DFT results

RPBE gives a neutral Ni vacancy in TiNi2Al3 (P-3m1) (24-atom cell, from the pure elements) (remark: doubtful: it includes the strain energy of another functional's geometry) a formation energy of 1.38 eV.

optB88-vdW predicts that platinum palladium telluride (PtPdTe4) (P21/c) has a calculated gap between the highest occupied and lowest unoccupied levels of 0.000 eV.